compound & system & theory & remark & isotropic ¹³⁹La hyperfine coupling a [MHz] & axial ¹³⁹La hyperfine coupling b (A∥ = a + 2b) [MHz] \\
\hline
A-type La2O3 & (Vac(O)–H(i)) defect complex, charge -3, spin 1, on the O site with 4 La at a mean 2.39 Å, about C3v symmetry, nucleus: La with 1 H at 2.29 Å and 6 O at 2.39 to 3.01 Å, with the most spin, mean of 3 alike & PBEsol on HSE06 geometries & hardly checked against measurements for such a metal; not fully relaxed; the orbital term is left out, and may be large; the isotropic part lacks core polarization & 44.2 & -5.13 \\